bare W(110) substrate, ordered monolayer of the phosphonic acid C8H19O3P (R-PO(OH)2 → RPO3* + H2, R = octyl), 4.04 molecules per nm², 2 per cell | r2SCAN+rVV10 on rev-vdW-DF2 geometries (remark: not checked against measurements) | energy of reaction per attached molecule starting from the unfunctionalised substrate and the gas (negative if downhill) -4.11 eV | work function of the bare surface 5.02 eV